orthorhombic Mo3S8Ta (space group Pmm2, no. 25), -2.4% uniaxial strain along [001]
functional: DFT (LDA)
density of states within about 0.4 eV of the Fermi level: 0.234 states/eV per atom